[HSE06] F on O's site in amorphous InGaZnO4 of low density (4.75 g/cm³), at an O site originally bonded to Ga at 1.80 Å, Zn at 1.91 Å, Zn at 2.10 Å (remark: a learned potential made the glass; not checked against measurements; one site in one model): transition level below conduction band (+1/-1) = -0.45 eV